DFT results

Calculations on CuMg2InS4 (space group Pmn21) with DD-r2SCANH with spin-orbit coupling yield an excess of the least direct gap over the band gap by DD-r2SCANH of 0.00 eV. Calculations on monoclinic NiTcSb2O6 (space group C2/c) with r2SCAN+U yield a density of 6.49 g/cm³ and an energy above competing phases of 126 meV/atom. Calculations on orthorhombic SrCa2Zn4 (space group Immm) with DFT-LDA yield a shear modulus of 14 GPa and a Young's modulus of 38 GPa. Calculations on Fe5B2 (space group Cmmm) with r2SCAN+rVV10 yield a volume of 9.6 Å³ per atom. Calculations on orthorhombic Gd2ZrO5 (space group Cmcm) with Meep, on r2SCAN with the gap of HSE06 yield a wire-grid extinction ratio at 248 nm of 0.2 dB and a wire-grid transmittance at 248 nm of 100 %. With r2SCAN meta-GGA, we obtain for orthorhombic MgNiGe (space group Pnma) a phonon-limited resistivity at 300 K of 17.9 μΩ cm. With r2SCAN meta-GGA, we obtain for CdZn3Se4 (space group P-43m) an electronic permittivity by r2SCAN of 6.45. With HSE06 hybrid DFT, we obtain for orthorhombic Tb2SnS5 (space group Pbam) (remark: 4f levels left out) a calculated band gap of 0.92 eV.